Computed values

YInB2N4 (space group Cm, no. 8), (0 1 0) surface plane, thickness t = 7.2 Å / PBE / nearest-neighbor distance averaged over all atoms: 1.660 Å / film thickness (nucleus to nucleus): 6.072 Å / shortest nearest-neighbor distance: 1.306 Å